Calculated properties

Formula  Space group  System  Theory  Remark  Result  measured
Ni3Cu  I4/mmm  (100) surface, 7.1 Å film  PET-OMat-S (machine-learned potential)  -  specific surface energy 2.23 J m⁻²  -
MgSn2GeO4  Pm  sheet, 1 layer  PBEsol0  -  calculated direct gap E_g,dir 4.155 eV  -
rhombohedral ordered ScIn₀.₅Ga₀.₅O₃  R3  -  SevenNet-l3i5 (machine-learned potential)  -  E_f -2.57 eV per atom  -
B20 CoSi  P213  neutral Co-on-Si antisite, 32-atom cell  PBE  -  maximum atomic displacement in the host lattice 0.111 Å  -
rhombohedral In₄NP₂As  R3m  -  PBE  -  V/N 24.4 Å^3/atom  -
ZrLi  P4/nmm  (100) surface, 9.0 Å film  PBEsol  -  specific surface energy 1.22 J m⁻²  -
(11-20) hexagonal AlAg surface  P-6m2  5.8 Å slab  PBEsol  doubtful  D(E) averaged from about 0.2 eV below to about 0.2 eV above E_F 0.339 states/eV per atom  -
zinc blende ScN  F-43m  point defect V_Sc⁰, supercell of 32 atoms  HSE06  -  calculated maximum gap around the Fermi energy 1.448 eV; calculated highest occupied to lowest unoccupied eigenvalue gap 0.861 eV; total spin moment m_s of the cell 3 μ_B; maximum local spin moment 0.456 μ_B  undoped ScN (Fm-3m): band gap = 0.9 eV
(10-10) trigonal ordered Sn₀.₂₅Si₀.₇₅ surface  P-3m1  H-terminated 14.0 Å slab  HSE03  doubtful: the step to a band edge, which was taken from another method's bands, may not hold here  calculated E_gap 0.60 eV  -
(100) orthorhombic Ge₅Si surface  Imm2  H-terminated 4.0 Å slab  r²SCAN  -  calculated E_gap 2.19 eV  -
YSc4Al2InN8  Pm  -  SevenNet-l3i5 (machine-learned potential)  -  shear modulus (VRH average) 80.29 GPa; E_VRH 204.8 GPa; ω_max(Γ) of the simulation cell 656.3 1/cm; mixing enthalpy with respect to Pm YSc₄In₃N₈ and Pm YSc₄Al₃N₈ 4.327 meV per atom  -
(11-20) rhombohedral ordered Mg₀.₅Zn₀.₅Te surface  R3m  6.6 Å slab  PBE0@PBE  -  calculated E_gap 3.27 eV  -
tetragonal Cu₂Co  I4/mmm  -  PBE  without LO-TO splitting  ω_max(Γ) 234 1/cm  -
trigonal Co₅Ru₂Ge₂Si₂  P3m1  point defect Al_Co (next to 3 Co, 4 Ge, 3 Ru and 1 Si), 20% Al doping  PBEsol  doubtful: the cells may differ in a second way, such as a distortion that only some of them made, so their differences needn't come from the stated change  mean dopant-site bond length (CN = 11) 2.777 Å  -
monoclinic Si₃Se₂O₄  C2  point defect Sb_Si (4-fold site), 1-in-9 replacement  PBE  -  length of lattice vector a 5.294 Å; cell parameter along the b axis 10.52 Å; c-axis lattice parameter 6.023 Å; mean dopant-site bond length (CN = 2) 1.987 Å; change in cell volume per atom 2.437 %  -
monoclinic ordered W₀.₇₅Mo₀.₂₅SeTe  Pm  point defect W_Te⁰ (site 4 of 4), pure-element reservoirs, 24-atom supercell  r2SCAN+rVV10  -  ΔE_f 4.27 eV  -